Computed values

We ran PBE0@PBE on the (100) surface of CaSrO4 [I422] (12.1 Å film) and found that its theoretical smallest direct gap is 4.741 eV.

We ran HSE06@PBE on a two-dimensional (2D) nanosheet of monoclinic Bi2Sb2Se3Te3 [Cm, no. 8] (2 layers thick) (remark: doubtful) and found that its ionization energy is 5.59 eV.